Ni₃Al₄ in P1̄, neutral Ni vacancy (V_{Ni}) (8-fold site), in the aluminum-rich limit, using a cell of 35 atoms by r2SCAN (remark: doubtful: it includes the strain energy of another functional's geometry) => formation energy 0.64 eV
Cu₂AlSn in P6̄m2, neutral Cu-on-Al antisite defect (Cu_{Al}), 32-atom supercell, elemental reference states by LDA (remark: doubtful: it includes the strain energy of another functional's geometry) => formation energy 1.41 eV
Y₂AlSi₂ in Immm, (100) slab, t_film = 8.2 Å by PBE (remark: doubtful) => average DOS within approximately ±0.2 eV of the Fermi level 0.741 states/eV per atom
high-temperature LaIr₂Si₂, (100) slab, t_film = 8.4 Å by PBEsol => mean nearest-neighbor separation 2.530 Å, slab thickness between the outermost nuclei 6.360 Å, closest atom–atom distance 2.348 Å
WMoS2Se2 in P-3m1, Fe substituting for W, 1 in 6 by vdW-DF-C09 (remark: doubtful: it includes the strain energy of another functional's geometry) => ΔE_sub 2.38 eV
SiGe in P3m1 by HSE03 => calculated band gap Eg 1.04 eV [experiment: Si0.5Ge0.5 (alloy, amorphous): optical gap = 1.43 eV (film, hydrogenated a-Si,Ge:H, about 50 at.% Ge, magnetron sputtered, Tauc plot)]
CsRb3H4 in Pm-3m by PBEsol => hole effective mass (harmonic mean over directions) 0.718 m_e, arithmetic mean of the Voigt and Reuss shear moduli 8.55 GPa, polycrystalline Young's modulus (Hill) 20.68 GPa, highest phonon frequency at q = 0 for the cell used in the calculation 596.7 cm^-1, alloy formation enthalpy from the Fm3̄m parent compounds CsH and RbH 9.328 meV per atom
tin(II) oxide, substitutional In on the Sn site (In_{Sn}) in a sheet, 12.5% In doping by revPBE+D3(BJ) (remark: doubtful: the average over energy may be far from the value at the Fermi level itself, and can even change the other way) => average DOS within approximately ±0.4 eV of the Fermi level 0.180 states/eV per atom
manganous oxide, (110)-oriented slab, t ≈ 9 Å, outermost Mn atoms replaced with Fe by PBEsol => calculated band gap Eg 0.00 eV
Ti₄PtNi₃Si₄ in Pm, neutral Ni vacancy (V_{Ni}) (site 1 of 3), 24-atom supercell, elemental reference states by r²SCAN+rVV10 (remark: doubtful: it includes the strain energy of another functional's geometry) => formation energy 2.54 eV
TaSiC2 in P3m1, N substituting for C (next to 3 Si and 1 Ta), under +4.5% of biaxial strain in the (0001) plane (on the ordered crystal's own axes), 12.5% N by PBE => average DOS within approximately ±0.4 eV of the Fermi level 0.305 states/eV per atom
InPb in C2/m, (010) surface, 6.9 Å film by PBEsol => mean nearest-neighbor separation 3.238 Å, slab thickness between the outermost nuclei 4.707 Å, closest atom–atom distance 3.228 Å
indium(II) selenide in R3m, nanosheet, layer count 3 by LDA => cleavage energy 0.17 J m-2
SnPbSi₄Ge₆ in Cm by PBEsol => Sn–neighbour distance averaged over the 4 closest atoms 2.627 Å, Pb–neighbour distance averaged over the 4 closest atoms 2.683 Å
MgCdZn₆O₈ in Cm by PBE => hole effective mass (harmonic mean over directions) 0.496 m_e, alloy formation enthalpy from the Cm parent compounds CdZn₃O₄ and MgZn₃O₄ 4.031 meV per atom
WMo₃S₈ in P6̄m2, neutral interstitial Li atom (Liᵢ), cell size N_atoms = 48 by SCAN => calculated width of the largest electronic gap close to EF 0.685 eV, calculated occupied-unoccupied gap 0.000 eV
trilithium bismuthide in P6₃/mmc, neutral Li vacancy (V_{Li}) (11-fold site), cell size N_atoms = 24 by PBE+D4 (remark: doubtful) => calculated width of the largest electronic gap close to EF 0.473 eV [experiment: undoped Li3Bi (Fm-3m): band gap = 0.7 eV (thermal gap)]
ZrSn₃Se₂S₆ in C2/m by r²SCAN+D3(BJ) => atomic volume 23.8 Å^3/atom
antifluorite dilithium selenide, (111) slab, t_film = 17.2 Å by PBEsol => surface energy γ 0.33 J m-2
Ga₃AlN₃P in Cm, (010) slab, t_film = 5.0 Å by PET-MAD-S 1.6 (machine-learned potential) => surface energy γ 1.15 J m-2
Ga₂AlAsSb₂ in Cm, neutral As vacancy (V_{As}) (site 2 of 2), 36-atom supercell, elemental reference states by PET-MAD-S 1.6 (machine-learned potential) => formation energy 3.47 eV
GaBP2 in P-4m2 by GW (G0W0@PBEsol) => calculated band gap Eg 1.03 eV
HfNbCN in P3m1, substitutional H on the N site (H_{N}), 1 in every 9 substituted by PBEsol => ΔE_sub 2.44 eV
lutetium orthotantalate in Pc by SevenNet-0 (machine-learned potential) => lowest optical-branch frequency at the BZ center (negative for an imaginary mode) 89.75 cm^-1